First-principles data

- La3Mg intermetallic (space group I4/mmm, #139): r²SCAN formation energy -0.04 eV/atom
- Y6GeSi2Se3 (space group C2/m, #12): r²SCAN formation energy -1.55 eV/atom
- rubidium indium titanium bromide RbIn2TiBr6 (space group P-1, #2): r2SCAN+U+rVV10 formation energy -1.24 eV/atom
- Y6AgAl5 (space group Cmmm): r²SCAN formation energy -0.42 eV/atom
- Ti2GeN (space group R-3m, #166): r²SCAN formation energy -1.21 eV/atom
- Al(NO3)(SeO4)·7H2O (space group P-1, #2): r2SCAN+rVV10 formation energy -1.15 eV/atom
- Fe4CaSb12 skutterudite: r²SCAN formation energy -0.08 eV/atom
- Mn6GaGe (space group P-6m2): r²SCAN formation energy -0.13 eV/atom
- cesium lithium osmium hydride CsLiOsH6 (space group Cm, #8): r²SCAN formation energy -0.25 eV/atom
- thallium tellurite (Tl2TeO3) (space group P2_1/c, #14): r2SCAN+rVV10 formation energy -1.02 eV/atom
- rubidium strontium neptunium chloride RbSrNpCl6 (space group P-31c, #163): r2SCAN+U formation energy -2.50 eV/atom
- rubidium gadolinium silver telluride RbGd2Ag3Te5 (space group Cmcm, #63): r2SCAN+rVV10 formation energy -1.03 eV/atom
- Ba2SrIn2 (space group P4/mbm): r²SCAN formation energy -0.43 eV/atom
- zirconium cobalt germanide ZrCo6Ge6 (space group Immm, #71): r²SCAN formation energy -0.18 eV/atom
- yttrium copper silicide YCuSi (space group P-6m2, #187): r²SCAN formation energy -0.71 eV/atom
- Ba4In3 intermetallic (space group R-3, #148): r²SCAN formation energy -0.45 eV/atom
- Mg3Rh2AgIn3 intermetallic (space group P-62m, #189): r²SCAN formation energy -0.32 eV/atom
- CaLa2ZrO6 (space group R-3): r²SCAN formation energy -3.62 eV/atom
- C15H12N6OPbS2 (space group P-1, #2): r2SCAN+rVV10 formation energy -0.03 eV/atom
- LiScMo2O8 (space group P-3m1): r²SCAN formation energy -2.52 eV/atom
- TlNiP3O9 (space group R3): r2SCAN+U formation energy -2.18 eV/atom
- cobalt zinc germanide CoZnGe (space group P4/nmm, #129): r²SCAN formation energy -0.05 eV/atom
- Sr4Tl3Pb intermetallic (space group I4/mmm, #139): r²SCAN formation energy -0.56 eV/atom
- Co2P5O15 (space group P2/c): r2SCAN+U formation energy -2.16 eV/atom